crystal  space group  functional  electron λ_mfp(300 K) [nm]
Zr6RuSb2  P-62m  phonons alone in PBEsol, at 300 K  1.9
CaIrH3  Pm-3m  phonons alone in PBEsol, at 300 K  48.9
Zr6RuBi2  P-62m  phonons alone in r²SCAN, at 300 K  1.4
LaGa4  I4/mmm  phonons alone in PBEsol, at 300 K  7.4
SrAuSiH  P3m1  phonons alone in PBEsol, at 300 K  7.6
RhAuBi4  P4/mmm  phonons alone in PBEsol, at 300 K  13.7
CaNi2Si2  I4/mmm  phonons alone in PBEsol, at 300 K  8.3
ThBeSi  P63/mmc  phonons alone in PBEsol, at 300 K  30.6
TaMo2  I4/mmm  phonons alone in PBEsol, at 300 K  23.6
HfZrS  P-6m2  phonons alone in PBEsol, at 300 K  5.9
CsCl-type YAl  -  phonons alone in PBEsol, at 300 K  11.8
Mg2IrPt  Fm-3m  phonons alone in PBEsol, at 300 K  33.8